DFT results

At the transition-state theory on optB88-vdW//r2SCAN+rVV10 (no better than guessing on published processes) level, the initial uptake of (1-ethyl-1,4-cyclohexadiene)(ethylbenzene)ruthenium after the inhibitor ethanol (100 Pa; a full layer wherever it stays) on clean (100) face of TiN versus amorphous Si₃N₄ carrying 4.3 NH₂ and 4.3 NH groups per square nanometer (precursor gas at 10 Pa) (remark: r2SCAN+rVV10 missed its lab check on sticking probabilities; first steps on ideal surfaces, not a film's selectivity; one patch of a glass that a learned potential made; the limits are for a further step that takes 1 s or no time; the slab has a lower form; this approach missed its lab check on selectivity; uptake on Si3N4 is rough; uptake on TiN(100) may be too low) shows a lower limit of log10 of the uptake rate on TiN(100) over that on Si3N4 (150 °C) of -55.7, a lower limit of log10 of the uptake rate on TiN(100) over that on Si3N4 (250 °C) of -44.8, a lower limit of log10 of the uptake rate on TiN(100) over that on Si3N4 (350 °C) of -37.4, a upper limit of log10 of the uptake rate on TiN(100) over that on Si3N4 (150 °C) of -49.1, a upper limit of log10 of the uptake rate on TiN(100) over that on Si3N4 (250 °C) of -40.9 and a upper limit of log10 of the uptake rate on TiN(100) over that on Si3N4 (350 °C) of -35.2.